[DD-PBE0 on HSE06 geometries] monoclinic zirconium oxide (No. 14), Ti_Zr-N_O pair, charge 0, spin 1/2, on the O site with 3 Zr at a mean 2.09 Å, about C1 symmetry (remark: this charge is never the stable one): total spin population on the N atoms = 0.85 electrons, total spin population on the O atoms = 0.18 electrons, total spin population on the Ti atoms = -0.03 electrons, total spin population on the Zr atoms = 0.00 electrons